An arsenic dopant on a nitrogen site (AsN) (site 2 of 4) in AlGa₅N₆ [R3] (1 of 24 replaced) was studied in LAK (remark: doubtful: it includes the strain energy of another functional's geometry), where its substitution energy equals 3.65 eV.